DFT results

[HSE06] AlCa2F8 (C2/m, monoclinic): near-Fermi-level density of states (DOS, window half-width ≈ 0.4 eV) = 0.351 states/eV per atom, VRH shear modulus G = 27.14 GPa, modulus of elasticity (Hill average) = 70.13 GPa, ν (Hill average) = 0.292, aggregate compressional wave velocity VP = 5.533 km/s, polycrystalline shear wave velocity = 2.998 km/s
[MS-B86bl] Sr2AgAuPSb (Cm) (remark: doubtful): near-Fermi-level density of states (DOS, window half-width ≈ 0.4 eV) = 0.148 states/eV per atom
[HSE06] columbium carbide (Amm2, orthorhombic): near-Fermi-level density of states (DOS, window half-width ≈ 0.4 eV) = 0.606 states/eV per atom, Γ-point frequency of the computational cell's topmost phonon branch = 555.0 1/cm
[HSE06] AlMoNbTi3 (I4/mmm, tetragonal): near-Fermi-level density of states (DOS, window half-width ≈ 0.4 eV) = 0.957 states/eV per atom
[r2SCAN] ordered FeSn1.5Si0.5 (I4mm, tetragonal): near-Fermi-level density of states (DOS, window half-width ≈ 0.4 eV) = 0.374 states/eV per atom, DOS spin polarization near EF = -7.86 %, Γ-point frequency of the computational cell's topmost phonon branch = 274.7 1/cm, largest on-site spin moment = 2.228 μ_B, alloy formation enthalpy from the P4/mmm parent compounds FeSi2 and FeSn2 = 116.1 meV per atom
[r2SCAN] AuAgIr2Hf8 (I4/mmm, tetragonal): near-Fermi-level density of states (DOS, window half-width ≈ 0.4 eV) = 0.534 states/eV per atom, Γ-point frequency of the computational cell's topmost phonon branch = 176.9 1/cm, alloy formation enthalpy from the P4/mmm parent compounds Hf4IrAu and Hf4IrAg = -1.971 meV per atom
[HSE06] MgCd2Sc6In3 (C2/m): near-Fermi-level density of states (DOS, window half-width ≈ 0.4 eV) = 0.559 states/eV per atom
[HISS] Sc4YLa3Sb4 (I4mm, tetragonal), [001]–[100] shear strain: +5.4%: near-Fermi-level density of states (DOS, window half-width ≈ 0.4 eV) = 0.620 states/eV per atom, energy relative to the unstrained structure = 9.944 meV per atom, shearing stress = 2.133 GPa
[GFN1-xTB (tight binding)] titanium(IV) selenide (Pbcn, orthorhombic), biaxially strained by -2.4% in the (001) plane, cell otherwise fixed (remark: doubtful: it relaxed to a cell whose proportions differ from the given one's by over 8%): near-Fermi-level density of states (DOS, window half-width ≈ 0.4 eV) = 1.673 states/eV per atom, energy relative to the unstrained structure = 12.64 meV per atom, average in-plane stress (σxx + σyy)/2 (tensile > 0) = -4.199 GPa
[optB88-vdW] La5Si2O12 (C2/m): near-Fermi-level density of states (DOS, window half-width ≈ 0.4 eV) = 0.573 states/eV per atom
[HISS] PtAu4 (I4/m) (remark: doubtful): near-Fermi-level density of states (DOS, window half-width ≈ 0.4 eV) = 0.273 states/eV per atom
[r2SCAN+SOC] Ge13C (I-4m2, tetragonal), biaxially strained by +2% in the (001) plane, cell otherwise fixed: near-Fermi-level density of states (DOS, window half-width ≈ 0.4 eV) = 0.083 states/eV per atom